Simulation summary

| Formula | Case | Functional | net spin moment [μB per atom] |
|---|---|---|---|
| half-Heusler MnNiAs(110) surface | 4.0 Å thick | DFT (r2SCAN) | 1.52 |
| half-Heusler NiMnSb(110) surface | 8.2 Å thick | DFT (PBEsol) | 1.33 |